Within the study of doping limits (r2SCAN, against HSE06's band edges), CuGePS (Pca21) is found to have a p-type doping limit relative to the valence band maximum of -0.52 eV and an n-type Fermi-level pinning position below the conduction band edge of 0.15 eV.

AcTaO4 (Cmc21) was studied in the study of doping limits (r2SCAN, against HSE06's band edges), where its p-type doping limit relative to the valence band maximum equals 1.67 eV.

Within the study of doping limits (r2SCAN+rVV10, against HSE06's band edges), Ag₂GeS₃ (Cmc2₁) is found to have a p-type doping limit relative to the valence band maximum of -0.10 eV.

Within the study of doping limits (r2SCAN+rVV10, against HSE06's band edges), ordered ZnTe₀.₂₅Se₀.₇₅ (I-42m) is found to have a p-type doping limit relative to the valence band maximum of -0.34 eV and an n-type Fermi-level pinning position below the conduction band edge of 0.017 eV.

Ba₂GeTe₂Se₂ (P2₁/m) was studied in the study of doping limits (r2SCAN+rVV10, against HSE06's band edges), where its p-type doping limit relative to the valence band maximum equals -0.34 eV.

Within the study of doping limits (r2SCAN, against HSE06's band edges), Ba₃ZnO₄ (Pnma) is found to have a p-type doping limit relative to the valence band maximum of 0.64 eV and an n-type Fermi-level pinning position below the conduction band edge of 1.83 eV.

Within the study of doping limits (r2SCAN, against HSE06's band edges), AgZnGaTe3 (I-42d) is found to have a p-type doping limit relative to the valence band maximum of 0.10 eV, an n-type Fermi-level pinning position below the conduction band edge of 0.52 eV and a lower of the n-type and p-type doping limits of 0.10 eV.

ordered Ba₀.₅Ca₀.₅TiO₃ (Amm2) was studied in the study of doping limits (r2SCAN, against HSE06's band edges), where its p-type doping limit relative to the valence band maximum equals 1.32 eV.

SmBi₃O₆ (Ia-3) was studied in the study of doping limits (r2SCAN, against HSE06's band edges), where its p-type doping limit relative to the valence band maximum equals 0.64 eV.

Within the study of doping limits (r2SCAN+rVV10, against HSE06's band edges), CdZn4S5 (I-4) is found to have a p-type doping limit relative to the valence band maximum of -0.28 eV and an n-type Fermi-level pinning position below the conduction band edge of 0.07 eV.

Within the study of doping limits (r2SCAN, against HSE06's band edges), Zn2GaO2N (Cmc21) is found to have a p-type doping limit relative to the valence band maximum of 2.26 eV and an n-type Fermi-level pinning position below the conduction band edge of -0.73 eV.

Within the study of doping limits (r2SCAN, against HSE06's band edges), CdIn₂GeN₄ (Pmn2₁) is found to have a p-type doping limit relative to the valence band maximum of 2.20 eV, an n-type Fermi-level pinning position below the conduction band edge of -1.68 eV and a larger of the n-type and p-type doping limits of 2.20 eV.

Within the study of doping limits (r2SCAN, against HSE06's band edges), perovskite BaSnO₃ is found to have a p-type doping limit relative to the valence band maximum of 0.80 eV and an n-type Fermi-level pinning position below the conduction band edge of -1.70 eV.

Within the study of doping limits (r2SCAN, against HSE06's band edges), Li2Sn(OH)6 (P21/c) is found to have a p-type doping limit relative to the valence band maximum of 2.26 eV.

Within the study of doping limits (r2SCAN, against HSE06's band edges), Sc2SiO5 (C2/c) is found to have a p-type doping limit relative to the valence band maximum of 1.07 eV.

Within the study of doping limits (r2SCAN, against HSE06's band edges), double perovskite Sr₂YTaO₆ is found to have a p-type doping limit relative to the valence band maximum of 1.51 eV.

Within the study of doping limits (r2SCAN+rVV10, against HSE06's band edges), BiSbSe3 (R3m) is found to have a p-type doping limit relative to the valence band maximum of -0.30 eV and an n-type Fermi-level pinning position below the conduction band edge of -0.04 eV.

Within the study of doping limits (r2SCAN+rVV10, against HSE06's band edges), ordered Cd₀.₇₅Zn₀.₂₅S (P-43m) is found to have a p-type doping limit relative to the valence band maximum of -0.01 eV and an n-type Fermi-level pinning position below the conduction band edge of -0.62 eV.

Within the study of doping limits (r2SCAN+rVV10, against HSE06's band edges), Sb₂TeCl (R-3m) is found to have a p-type doping limit relative to the valence band maximum of 0.17 eV.

CdZn2S3 (Cmc21) was studied in the study of doping limits (r2SCAN, against HSE06's band edges), where its p-type doping limit relative to the valence band maximum equals -0.27 eV and its n-type Fermi-level pinning position below the conduction band edge equals -0.12 eV.

Sb3AsSe6 (P21/m) was studied in the study of doping limits (r2SCAN+rVV10, against HSE06's band edges), where its p-type doping limit relative to the valence band maximum equals -0.14 eV.

Within the study of doping limits (r2SCAN, against HSE06's band edges), In₂Te₂S (Imm2) is found to have a p-type doping limit relative to the valence band maximum of 0.60 eV.

Within the study of doping limits (r2SCAN+rVV10, against HSE06's band edges), Al₂SeO₆ (P4₂/mnm) is found to have a p-type doping limit relative to the valence band maximum of 0.14 eV and an n-type Fermi-level pinning position below the conduction band edge of 0.81 eV.

Within the study of doping limits (r2SCAN, against HSE06's band edges), Sn3GeO5 (P21) is found to have a p-type doping limit relative to the valence band maximum of 0.38 eV.